crystal	symmetry	theory	long-wavelength refractive index	high-frequency dielectric constant	refractive index at a wavelength of 589 nm	zero-frequency electronic birefringence Δn(0)	birefringence at 589 nm	energy at which direct absorption first reaches 1 per micrometre [eV]
LiAgInF6	P42nm	r2SCAN shifted to the HSE06 gap	1.61	2.60	1.67	0.066	0.113	2.67